First-principles data

A (111)-oriented surface of Co₂FePb (#225) was studied in DFT-r2SCAN, where its surface energy equals 0.71 J/m2. Within r²SCAN+rVV10, a (021)-oriented surface of TlCu₂Te₃ (#9) is found to have a surface energy of 0.51 J/m2. A (111)-oriented surface of SrCaCrNbO₆ (#7) was studied in DFT-PBEsol, where its surface energy equals 1.38 J/m2. Within DFT-r2SCAN, the (10-10) surface of Mg18Zn17SnSe18S18 (P3m1) is found to have a surface energy of 0.42 J/m2. Within DFT-r2SCAN, a (210)-oriented surface of VNiGe (#62) is found to have a surface energy of 1.80 J/m2. A (105)-oriented surface of Y₅Sb₄Se (#71) was studied in r²SCAN+rVV10, where its surface energy equals 0.71 J/m2. Within DFT-r2SCAN, a (10-10)-oriented surface of Ni₂PdSi₄ (#166) (ISPIN = 1) is found to have a surface energy of 1.63 J/m2. The (01-18) surface of Mg2SeS (R3m) was studied in r²SCAN+rVV10, where its surface energy equals 0.69 J/m2. Within DFT-r2SCAN, the (150) surface of Mo3N2 (Immm) is found to have a surface energy of 1.92 J/m2. Within r²SCAN+rVV10, a (110)-oriented surface of Cs-I is found to have a surface energy of 0.09 J/m2. The (010) surface of TiSn15H64 (P1) was studied in r²SCAN+rVV10, where its surface energy equals 0.08 J/m2. Within DFT-r2SCAN, a (110)-oriented surface of LiZnSb (#216) is found to have a surface energy of 0.42 J/m2. Within DFT-r2SCAN, a (101)-oriented surface of MgIr₃ (#44) is found to have a surface energy of 2.13 J/m2. The (211) surface of MgSnAsP (I212121) was studied in DFT-r2SCAN, where its surface energy equals 0.79 J/m2. The (22-1) surface of Cs16CaHg7I8Br24 (Cm) was studied in DFT-r2SCAN, where its surface energy equals 0.09 J/m2. Within r²SCAN+rVV10, the (11-2) surface of RbSbF5 (P1) is found to have a surface energy of 0.22 J/m2.